formula  symmetry  case  method  theoretical smallest direct gap [eV]
YScAl2N4  #25  -2% biaxial strain parallel to (001)  HSE03  1.616
Sn2GeZnO4  -  freestanding sheet  DFT-PBEsol  2.558